DFT results

- Nb6AlSn (space group Pm-3, no. 200): HSE06 (remark: doubtful: it includes the strain energy of another functional's geometry) formation energy referenced to the Pm-3n phases of Nb3Al and Nb3Sn 9.999 meV per atom